We ran DFT (r2SCAN) on an O atom (bonded to 1 In and 3 Zn at 1.96 to 2.23 Å) (the lower in coupling of 2 such) in a-In-Zn-O (cation ratio In:Zn = 1:2) (non-defective cell, melt-quench realization 4) (remark: such values missed their lab check; a learned potential made the glass; the sign means little, as η is near 1) and found that its ¹⁷O NMR quadrupolar coupling parameter C_Q is 2.25 MHz and its ηQ is 0.90.
When an O atom (bonded to 1 In and 2 Ga; 2.91 Å from the defect) at an O vacancy holding two H (charge 0; as two H on metals; the missing O was bonded to 2 In and 2 Ga; nearest metals Ga at 2.2 Å, In at 2.3 Å, In at 2.4 Å, Ga at 2.5 Å and In at 3.4 Å) in a-InGaZnO (In:Ga:Zn = 2:3:1) is calculated with HSE06 on r²SCAN geometries (remark: such values missed their lab check; a learned potential made the glass), the ¹⁷O NMR quadrupolar coupling parameter C_Q is 5.78 MHz.
When an O atom (bonded to 2 In and 1 Ga; 3.64 Å from the defect) at an O vacancy (charge +2; the missing O was bonded to 2 In and 1 Ga; nearest metals Ga at 2.1 Å, In at 2.5 Å, In at 2.7 Å, In at 3.1 Å and In at 3.2 Å) in amorphous In-Ga oxide (In:Ga = 3:1) is calculated with LAK on r²SCAN geometries (remark: such values missed their lab check; a learned potential made the glass), the ¹⁷O NMR quadrupolar coupling parameter C_Q is 5.57 MHz.
When an O atom (neighbours Zn at 1.93 Å (which has 4 O), In at 2.09 Å (6 O), In at 2.13 Å (5 O); 2.51 Å from the defect) at an O vacancy with one H 2.6 Å away (charge -1; as H on metal; the missing O was bonded to 2 In and 2 Zn; the metals nearest to the vacant site are Zn at 1.6 Å, In at 1.9 Å, In at 2.1 Å, Zn at 2.5 Å and Zn at 3.5 Å) in amorphous In-Ga-Zn oxide (In:Ga:Zn = 2:1:1) is calculated with LAK on r²SCAN geometries (remark: such values missed their lab check; a learned potential made the glass; metals trap two of the electrons, and in HSE06 such forms are almost never as stable as charge +1), the ¹⁷O NMR quadrupolar coupling parameter C_Q is 4.03 MHz and the ηQ is 0.28.